Computed values

1. gaseous C2F4, name: tetrafluoroethylene: ωB97X-D3(BJ) C-F bond length 1.318 Å, C-C distance 1.319 Å
2. gaseous CF3OO⁻, singlet, anion of: trifluoromethylperoxyl radical: ωB97X-D3(BJ) C-F bond length 1.365 Å, C-O bond length 1.300 Å, O-O distance 1.479 Å
3. gaseous CF3SO3H, name: trifluoromethanesulfonic acid: ωB97X-D3(BJ) C-F bond length 1.326 Å, C-S distance 1.844 Å, shortest S-O bond length 1.414 Å, longest S-O bond length 1.579 Å, O-H bond length 0.969 Å
4. gaseous C2F4⁻, doublet, anion of: tetrafluoroethylene: ωB97X-D3(BJ) (remark: the ion is at best metastable) C-F bond length 1.389 Å, C-C distance 1.475 Å
5. gaseous C2F2⁺, doublet, cation of: difluoroacetylene: ωB97X-D3(BJ) C-F bond length 1.228 Å, C-C distance 1.228 Å
6. gaseous (CF3)2CO⁺, doublet, cation of: hexafluoroacetone: ωB97X-D3(BJ) C-F bond length 1.299 Å, shortest C-C bond length 1.716 Å, longest C-C bond length 1.721 Å, C-O bond length 1.152 Å